An isolated sheet of BiSbTe3 (space group R3m, no. 160) (layer number N = 1) was studied in r2SCAN+rVV10, where its mean electron effective mass equals 0.11 electron masses. Ni2CoSi6 (space group Immm, no. 71) was studied in r²SCAN, where its density of states within about 0.4 eV of the Fermi level equals 0.136 states/eV per atom. Within GGA-PBE, a neutral silver vacancy defect in lunar caustic (space group R3c, no. 161) (40-atom cell, μi = μi(pure element)) is found to have a formation energy of 0.49 eV. a (11-20)-oriented ordered KCl0.5Br0.5 surface (space group R-3m, no. 166) (8.8-Å-thick slab) was studied in DFT-LDA, where its electron affinity equals 1.81 eV. SnPbGeSiO8 (space group Pmmm) was studied in GGA-PBEsol, where its formation energy equals -1.59 eV per atom. Within GGA-PBEsol, a (110)-oriented CsCl-type CoFe surface (11.9-Å-thick slab) is found to have a density of states within about 0.2 eV of the Fermi level of 0.682 states/eV per atom, a spin polarisation near the Fermi level of -53.57 % and a largest spin moment on one atom of 2.827 μB. Within DFT-LDA, W6Nb5Ta (space group Cm, no. 8) is found to have a density of states within about 0.4 eV of the Fermi level of 0.616 states/eV per atom and an energy of mixing from NbW and TaW in the Amm2 structure of 0.477 meV/atom. A neutral S vacancy (site 3 of 3) in Mo4S3Se4Te (space group Pm) (24-atom cell, from the pure elements) was studied in DFT-LDA (remark: doubtful: it includes the strain energy of another functional's geometry), where its formation energy equals 3.84 eV. An isolated sheet of CdPbTe2 (space group R3m, no. 160) (layer number N = 1) was studied in r2SCAN+D3(BJ), where its calculated smallest direct gap equals 1.244 eV. Al substituting for Zn in ZnO (space group F-43m) (1 in 16) was studied in MACE-MPA-0+D3(BJ) (machine-learned potential), where its substitution energy equals -3.24 eV. a (010)-oriented ordered AlP0.75As0.25 surface (space group Cm, no. 8) (3.9-Å-thick slab) was studied in HSE06@PBE, where its ionization potential equals 6.45 eV. Within DFT-LDA, gold (space group I4/mmm, no. 139) is found to have a density of states within about 0.2 eV of the Fermi level of 0.288 states/eV per atom and a mean Fermi velocity of 13.63 10⁵ m/s. Within GGA-PBEsol, a (100)-oriented Si2CGe surface (space group P-4m2, no. 115) (8.7-Å-thick slab) is found to have a mean distance to the nearest neighbour of 2.053 Å, a distance between the film's outermost nuclei of 8.484 Å and a shortest distance between two atoms of 1.834 Å. An iron-on-tungsten substitution in TaWSe3Te (space group P3m1, no. 156) (sublattice concentration 1/4) was studied in rev-vdW-DF2, where its lattice constant a equals 3.435 Å, its lattice constant c equals 13.04 Å, its mean distance from the doped site to its 6 nearest neighbours equals 2.563 Å and its change in volume per atom equals -1.022 %. A neutral antimony vacancy defect in cubic aluminium antimonide (32-atom simulation cell) was studied in HSE06+D3(BJ), where its largest spin moment on one atom equals 0.046 μB. Within GGA-PBEsol, the (11-20) surface of RuNiGe4 (space group R-3m) (6.1 Å film) is found to have a work function of 4.60 eV. Within GGA-PBE, GaSc2SbSeTe5 (space group Pm) is found to have a volume of 31.4 Å³ per atom. Within GGA-PBEsol, ordered Sc0.6In0.4N (space group Immm, no. 71) (remark: doubtful) is found to have a static dielectric constant of 45.3. Within r²SCAN, a (100)-oriented MoSi2-type CuHf2 surface (7.8-Å-thick slab) is found to have a density of states within about 0.2 eV of the Fermi level of 0.898 states/eV per atom. Within HSE, a (11-20) film of CaAl2Si2 (about 8 Å thick, with Sr for the outermost Ca) is found to have an electron affinity of 2.94 eV. Ru2Rh (space group P-3m1, no. 164) was studied in PET-MAD-S 1.6 (machine-learned potential), where its formation energy equals 0.06 eV per atom. a (110)-oriented TiSnO4 surface (space group I4_1md, no. 109) (9.5-Å-thick slab) was studied in SCAN (remark: doubtful: it includes the strain energy of another functional's geometry), where its surface energy equals 1.17 J/m². ordered Ta0.5Nb0.5WO4 (space group Cmm2, no. 35) was studied in SevenNet-l3i5 (machine-learned potential) (remark: doubtful: it relaxed to a cell whose proportions differ from the given one's by over 8%), where its transverse speed of sound in a polycrystal equals 2.790 km/s and its elastic Debye temperature equals 401.1 K. The (11-20) surface of In2Ga3As5 (space group R3m) (4.1 Å film) was studied in optB88-vdW, where its electron affinity equals 3.65 eV. Within GGA-PBE, an isolated sheet of Si3C5 (remark: doubtful: the cell and its end members may not have kept one structure) is found to have an energy of mixing from C and Si as such sheets of 276.0 meV/atom. An isolated sheet of WSTe (space group R3m, no. 160) (number of layers: 2) was studied in PET-MAD-S 1.6+D3(BJ) (machine-learned potential), where its cleavage energy equals 0.50 J/m². A neutral magnesium vacancy defect (site 2 of 2) in ZnCdMg4O6 (space group P2/m, no. 10) (24-atom simulation cell) was studied in DFT-LDA, where its calculated widest gap near the Fermi level equals 2.289 eV and its calculated gap between filled and empty levels equals 0.000 eV. a (111)-oriented L12 Zn3Mn surface (space group Pm-3m, no. 221) (4.4-Å-thick slab) was studied in GGA-PBE (remark: not the ground state), where its net magnetic moment equals 0.81 μB per atom. Within r²SCAN, a (10-11)-oriented carbon surface (space group R-3, no. 148) (film thickness: 7.1 Å, termination: H) is found to have a surface energy relative to the bulk and H2 molecules of -1.678 J/m². Within r2SCAN+rVV10, a (010)-oriented ordered Hf0.5Zr0.5H2 surface (space group C2/m, no. 12) (3.5-Å-thick slab) (remark: doubtful: it includes the strain energy of another functional's geometry) is found to have a surface energy of 1.88 J/m². Within r2SCANh, a neutral Li vacancy (site 1 of 3) in Li5SbO5 (space group C2/m) (44-atom cell) (remark: doubtful) is found to have a net spin moment of the cell of 0.500 μB and a largest spin moment on one atom of 0.113 μB. Within MACE-MPA-0 (machine-learned potential), Fe substituting for Cu in MgCuAl2 (space group Cmcm) (1 in 8) is found to have a substitution energy of 0.15 eV.